Task: estimate the r²SCAN result for orthorhombic W2Mo3Si3(110) surface (Ibam).
Answer: E_surf 2.44 J/m²

Q: What does r2SCAN+U give for a neutral oxygen-site vacancy (V_O) in perovskite GdTiO3?
A: The change in total cell magnetization due to one vacancy is 0.00 Bohr magnetons.

Q: What does r2SCAN+rVV10 give for LiMgPdSn-type TiFeCoAl?
A: The total magnetic moment per atom is 0.00 μB/atom.

Task: estimate the RPBE result for the (001) surface of Hf2CoIn (C2/m).
Answer: RPBE adsorption energy of H -0.98 eV, RPBE adsorption energy of OH -2.10 eV and DFT-RPBE adsorption energy of atomic hydrogen minus that of OH 1.12 eV

Q: What does r²SCAN give for tetragonal Pt4BeZn3 (P4/mmm)?
A: The average energy of a set of vacancies is 1.02 eV.

Q: What does r²SCAN give for the helium interstitial (He_i) in cubic Ni8Pd3As4 (Fm-3m) (remark: with the framework broken)?
A: The interstitial helium binding energy is -2.97 eV.

Q: What does r2SCAN+rVV10, for its lowest face give for ErAgSb2 (P4/nmm)?
A: The surface formation energy per unit area is 0.90 J/m² and the work function Φ is 4.61 eV.

Q: What does r²SCAN give for tetragonal ZrNbGa6 (P4/mmm)?
A: The bulk modulus B is 122 GPa.

Task: estimate the r²SCAN result for orthorhombic SrCd4Sn2 (Cmmm).
Answer: formation energy -0.25 eV per atom

Task: estimate the r²SCAN result for rhombohedral Fe4CoIn2 (R-3m).
Answer: formation energy 0.12 eV per atom

Task: estimate the r2SCAN+rVV10 result for triclinic Li2FeW2O8 (P-1).
Answer: volumetric mass density 6.97 g/cm^3, energy above the convex hull of competing phases -8 meV atom⁻¹ and E_coh 5.96 eV per atom

Task: estimate the r²SCAN result for trigonal BaSb2O6 (P-31m).
Answer: elastic shear modulus 44 GPa and elastic modulus 114 GPa

Q: What does r²SCAN give for K2AgVS4 (Fddd)?
A: The volumetric mass density is 2.88 g/cm^3, the energy above the convex hull of competing phases is -10 meV atom⁻¹ and the E_coh is 3.75 eV per atom.

Task: estimate the G0W0 with the Bethe-Salpeter equation (from r2SCAN) result for tetragonal Ti2SnO6 (P42/mnm).
Answer: theoretical G0W0+BSE optical gap 3.07 eV, lowest zero-momentum exciton energy EX (G0W0/BSE) 3.07 eV and theoretical excitonic binding energy entering the optical bandgap 0.31 eV

Task: estimate the r²SCAN result for alpha-MoO3 (Pnma).
Answer: ε_inf 4.96
As measured, it has an electronic permittivity of 5.7.

Task: estimate the the study of a defect (r2SCAN, against HSE06's band edges) result for the nitrogen interstitial (N_i) in trigonal Sc2In4O9 (P-3c1).
Answer: defect formation enthalpy at mid-gap EF under the growth conditions most favourable to the defect 5.46 eV and interstitial E_f at EF = Eg/2 (elemental chemical potential) 4.43 eV